BaSc2Te4 [Cmcm], Pb substituting for Sc, 1 in 8; vdW-DF3-opt2 (remark: doubtful: it includes the strain energy of another functional's geometry); substitution energy E$_{sub}$: 2.90 eV
Sc2SbTe [R-3m], Mo substituting for Sc, 1 in 14; optB86b-vdW (remark: doubtful: it includes the strain energy of another functional's geometry); substitution energy E$_{sub}$: 3.85 eV
InNiZrSe$_3$ [Cmcm, No. 63], Mn-on-Ni substitution (MnNi), 1 in every 6 substituted; GGA-PBEsol; substitution energy E$_{sub}$: 0.15 eV
Zn$_2$NiCo [Fm$\bar{3}$m, No. 225], Fe-on-Ni substitution (FeNi), 1 in every 8 substituted; MACE-MPA-0 (machine-learned potential); substitution energy E$_{sub}$: 0.61 eV
TaZrLaN$_3$ [P2$_1$/m, No. 11], C-on-N substitution (CN) (4-fold site), 1 in every 12 substituted; r2SCAN+SOC (remark: doubtful: it includes the strain energy of another functional's geometry); substitution energy E$_{sub}$: 2.24 eV
Al$_7$Ag [Fm$\bar{3}$m, No. 225], Sn-on-Al substitution (SnAl) (next to 2 Ag and 10 Al), 1 in every 28 substituted; GGA-PBEsol; substitution energy E$_{sub}$: 0.53 eV
cubic boron arsenide [F$\bar{4}$3m, No. 216], Fe-on-B substitution (FeB), 1 in every 27 substituted; PET-OMat-S (machine-learned potential); substitution energy E$_{sub}$: 2.10 eV
Au$_2$CaSr$_2$ [P4/mbm, No. 127], Ta-on-Ca substitution (TaCa), 1 in every 6 substituted; GGA-PBEsol; substitution energy E$_{sub}$: 3.34 eV
Cd$_4$MgS$_2$Se$_3$ [Cm, No. 8], Cl-on-S substitution (ClS) (next to 4 Cd), 1 in every 6 substituted; GGA-PBEsol (remark: doubtful); substitution energy E$_{sub}$: 0.47 eV
Mo$_3$TiS$_5$Se$_3$ [Cm, No. 8], As-on-Se substitution (AsSe) (site 2 of 3), 1 in every 6 substituted; r²SCAN (remark: doubtful: it includes the strain energy of another functional's geometry); substitution energy E$_{sub}$: 1.58 eV
θ-TaN [P-6m2], Rh substituting for Ta, 1 in 18; MACE-MPA-0 (machine-learned potential); substitution energy E$_{sub}$: 2.96 eV
FeMnSr$_3$O$_7$ [I4mm, No. 107], N-on-O substitution (NO) (next to 1 Fe and 1 Mn), 1 in every 28 substituted; HSE; substitution energy E$_{sub}$: 4.89 eV
Ga$_3$In$_4$P$_3$Sb$_4$ [P1, No. 1], Pb-on-In substitution (PbIn) (site 2 of 4), 1 in every 8 substituted; r²SCAN (remark: doubtful); substitution energy E$_{sub}$: 1.14 eV
alpha-tantalum hemicarbide [P$\bar{3}$m1, No. 164], Ir-on-Ta substitution (IrTa), 1 in every 18 substituted; MS-B86bl (remark: doubtful: it includes the strain energy of another functional's geometry); substitution energy E$_{sub}$: 1.82 eV
SrAg2GaSn [I4mm], In substituting for Ag, 1 in 10; GGA-PBEsol; substitution energy E$_{sub}$: -0.19 eV
NbRbCs$_2$OF$_5$ [I4mm, No. 107], In-on-Nb substitution (InNb), 1 in every 4 substituted; PET-OMat-S (machine-learned potential); substitution energy E$_{sub}$: 1.67 eV
HfW2 [P63/mmc], Re substituting for W (6-fold site), 1 in 24; GGA-PBEsol; substitution energy E$_{sub}$: -0.55 eV
Bi$_6$PbPtI$_{12}$ [R$\bar{3}$, No. 148], Br-on-I substitution (BrI) (3-fold site), 1 in every 24 substituted; r2SCAN+D3(BJ); substitution energy E$_{sub}$: -0.27 eV
SnSi$_4$C$_2$Ge$_3$ [Cm, No. 8], Al-on-Si substitution (AlSi) (next to 2 C), 1 in every 12 substituted; optB88-vdW (remark: doubtful: it includes the strain energy of another functional's geometry); substitution energy E$_{sub}$: -1.20 eV
γ-titanium aluminide [P4/mmm, No. 123], Ag-on-Ti substitution (AgTi), 1 in every 16 substituted; PET-OMat-S (machine-learned potential); substitution energy E$_{sub}$: 0.98 eV
Ca6Al2O [C2/m], S substituting for O, 1 in 4; r²SCAN; substitution energy E$_{sub}$: 2.49 eV
Ir$_5$ZrP [P4/mmm, No. 123], Nb-on-Zr substitution (NbZr), 1 in every 4 substituted; r²SCAN; substitution energy E$_{sub}$: 0.34 eV
PtSnS$_3$Te [P3m1, No. 156], P-on-S substitution (PS) (site 2 of 3), 1 in every 12 substituted; vdW-DF-C09 (remark: doubtful: it includes the strain energy of another functional's geometry); substitution energy E$_{sub}$: 0.67 eV
Sc$_3$C$_2$ [R$\bar{3}$c, No. 167], Ti-on-Sc substitution (TiSc), 1 in every 18 substituted; GGA-PBEsol; substitution energy E$_{sub}$: -0.13 eV
Sb$_4$STe$_5$, Bi-on-Te substitution (BiTe) (site 3 of 3) in a sheet, 1 in every 10 substituted; r²SCAN (remark: doubtful: this method may have relaxed the cell to another structure than the given one); substitution energy E$_{sub}$: 1.21 eV
iridium diphosphide [P2$_1$/c, No. 14], Ru-on-Ir substitution (RuIr), 1 in every 12 substituted; mBEEF (remark: doubtful: it includes the strain energy of another functional's geometry); substitution energy E$_{sub}$: 0.96 eV
In$_2$CaGe$_2$ [P$\bar{3}$m1, No. 164], La-on-Ca substitution (LaCa), 1 in every 6 substituted; GGA-PBEsol; substitution energy E$_{sub}$: -0.51 eV
Cd$_3$STe$_2$ [P1, No. 1], Cl-on-Te substitution (ClTe) (site 2 of 4), 1 in every 8 substituted; MACE-MPA-0+D3(BJ) (machine-learned potential); substitution energy E$_{sub}$: -0.92 eV
ReSTe [F-43m], Cd substituting for Re, 1 in 16; PET-OMAD-S (machine-learned potential); substitution energy E$_{sub}$: 1.89 eV
6R-tantalum diselenide, Mg-on-Ta substitution (MgTa) (site 1 of 2), 1 in every 8 substituted; rVV10; substitution energy E$_{sub}$: 0.09 eV
NbLaBa$_2$O$_6$ [C2/m, No. 12], S-on-O substitution (SO) (5-fold site), 1 in every 24 substituted; BLYP (remark: doubtful: it includes the strain energy of another functional's geometry); substitution energy E$_{sub}$: 3.11 eV
Mn2Ga5 [P4/mbm], Ni substituting for Mn, 1 in 12; PET-OMat-S (machine-learned potential); substitution energy E$_{sub}$: 0.15 eV